At the MACE-MPA-0 (machine-learned potential) level, the point defect V_La^× (9-fold site) in tetragonal Sn5La8P (I-4, tetragonal) (28-atom cell, from the pure elements) shows a formation energy of 2.26 eV. According to r²SCAN+rVV10, Ti substituting for V in Mg3V2O8 (Cmce) (1 in 4) has a substitution energy of 1.01 eV. According to WC, tetragonal ZnAgPO4 (I-4, tetragonal) has an E_f of -1.57 eV per atom. At the HISS+SOC level, monoclinic Hf2S3Se (Pm, monoclinic) shows an electron effective mass m* of 0.55 m_0. At the DFT (r2SCAN) level, the (001) surface of Au2Cu (I4/mmm) (17.2 Å film) shows a surface formation energy of 0.83 J/m^2. According to DFT (r2SCAN), the (10-10) surface plane of hexagonal Al3PdCo2Zr3 (P-62m, hexagonal) (6.0 Å film) has a density of states within about 0.2 eV of the Fermi energy of 0.970 states/eV per atom. At the HSE12s level, orthorhombic Al8Rh2NiCoIr2 (Imm2, orthorhombic) shows an average volume per atom of 14.0 Å³/atom. According to MACE-MPA-0 (machine-learned potential), the (100) surface plane of orthorhombic Al5P2Sb3 (Imm2, orthorhombic) (4.2 Å film) has a surface formation energy of 0.49 J/m^2. At the DFT (PBEsol) level, the (110) surface of LaScAgGa (F-43m) (10.1 Å film) shows a work function of 3.14 eV. At the rev-vdW-DF2 level, a sheet of CuO2 (R-3m) (2 layers) shows a density of states within about 0.2 eV of the Fermi energy of 1.210 states/eV per atom. According to hybrid DFT (HSE06), the (11-20) surface of MgB (R-3m) (4.7 Å film) has a work function of 3.84 eV. According to DFT (LDA), Cs4RuO4 (C2/m) has a largest atomic spin magnetic moment of 1.230 μB.